crystal  symmetry  system  method  result  measured
trigonal Na2PtC6N6  P-31m, trigonal  +1.5% biaxial strain parallel to (0001), zero out-of-plane strain  r2SCANh  theoretical lowest direct band-gap energy E_dir 6.864 eV  -
monoclinic RbSc5Te4Se4  Cm, monoclinic  +3.6% biaxial strain parallel to (001), zero out-of-plane strain  HSE06  theoretical lowest direct band-gap energy E_dir 1.737 eV  -
trigonal rubidium lithium molybdate  P31c, trigonal  -  HSE06  theoretical lowest direct band-gap energy E_dir 6.274 eV  -
orthorhombic Mg2TiSiN4  Pmn2_1, orthorhombic  +1.5% (001) biaxial strain  DD-RSH-CAM  theoretical lowest direct band-gap energy E_dir 5.042 eV  -
rhombohedral BaAl2TiO6  R-3, rhombohedral  keeping the BaAl2HfO6 lattice  PBEsol  theoretical lowest direct band-gap energy E_dir 3.042 eV  -
monoclinic Rb2K2AuBr2Cl  P2/m, monoclinic  +3.6% biaxial strain parallel to (001), zero out-of-plane strain  PBEsol  theoretical lowest direct band-gap energy E_dir 3.259 eV  -
SrGeOSe2  P212121  -  HSE06  theoretical lowest direct band-gap energy E_dir 3.442 eV; hole conductivity effective mass (directional harmonic mean) 0.765 m_e  band gap = 3.16 eV (orthorhombic)
monoclinic SrBi2O4  C2/m, monoclinic  -  DSH  theoretical lowest direct band-gap energy E_dir 4.928 eV  -